DFT results

Ti (P6/mmm), (10-10) surface, 6.6 Å film by PBEsol (remark: doubtful: it includes the strain energy of another functional's geometry) → specific surface energy 2.63 J m⁻² [experiment: Ti (P63/mmc): mean surface energy = 1.7 J/m²]
InGa2N3 (#156), point defect Ge_Ga (site 4 of 4), 25% Ge substitution by rSCAN (remark: doubtful) → total spin magnetic moment of the cell 0.106 μ_B, maximum site-projected spin moment 0.025 μ_B